First-principles data

| Formula | Symmetry | Case | Functional | Average outward breathing displacement of the defect's nearest neighbours [Å] | Displacement d_max of the most displaced host atom [Å] |
|---|---|---|---|---|---|
| Nb2W2Mo | I4/mmm | neutral W-on-Mo antisite, 25-atom cell | r2SCAN meta-GGA | 0.006 | 0.006 |